Computed values

MgAl2Se4 (magnesium aluminum selenide) in Cccm by r2SCAN (remark: doubtful) => harmonic average of the effective mass of holes over crystal directions 0.791 m_e
Na2HfO3 (sodium hafnium oxide) in C2/c by r2SCAN (remark: without LO-TO splitting) => highest optical phonon frequency at Γ 722 cm^-1
LiPd2Si (lithium palladium silicide) in Fm-3m by AM05 => frequency of the lowest Γ-point optical mode (negative values denote imaginary frequencies) 148.8 cm^-1
KLaTi2O6 (potassium lanthanum titanium oxide) in Imm2 by PBEsol => CBM effective mass 0.86 m_e
Pb3Bi2Se6 (lead bismuth selenide) in R-3m by HSE06 => computed E_g 0.88 eV
K2GaH5 in P4/mmm, on the lattice of K2AlH5 by PBEsol => frequency of the lowest Γ-point optical mode (negative values denote imaginary frequencies) 91.23 cm^-1
Cl in P21/c, at 1.5 GPa by r²SCAN+D3(BJ) => lattice parameter a 3.736 Å, b 3.860 Å, c 7.450 Å, D_calc 2.424 g/cm³, average nearest-neighbor distance 2.017 Å, minimum distance from Cl to its nearest neighbors 2.017 Å; vs measured: Cl2 (solid, Cmce) at ambient pressure: density = 2030 kg/m³ (solid at low temperature)
SrMg3S4 (strontium magnesium sulfide) in Cmmm by MACE-MPA-0 (machine-learned potential) => average volume per atom 20.3 Å^3/atom
NaKTe (sodium potassium telluride) in P-62m by PBEsol => frequency of the lowest Γ-point optical mode (negative values denote imaginary frequencies) -40.61 cm^-1
Hf3GeSn2 in P3m1 by r2SCAN => electronic DOS in a window of about ±0.2 eV centered on the Fermi energy 0.537 states/eV per atom
RbNaI2O6 in Pm by HSE06 => average volume per atom 19.2 Å^3/atom
SrCrO4 in I41/amd by HSE06 => CBM effective mass 1.37 m_e
Au2Ni4In2BC in I4/mmm by r2SCAN => frequency of the lowest Γ-point optical mode (negative values denote imaginary frequencies) -60.23 cm^-1
intermetallic BaAgGa6 in P4/mmm by vdW-DF3-opt2 => electronic DOS in a window of about ±0.2 eV centered on the Fermi energy 0.308 states/eV per atom
PbSiCSn in R3m by r2SCAN => computed E_g 0.00 eV
Ba2CaAl in P4/mmm by r²SCAN+SOC => electronic DOS in a window of about ±0.2 eV centered on the Fermi energy 0.787 states/eV per atom, Fermi velocity averaged over the Fermi surface 3.401 10⁵ m/s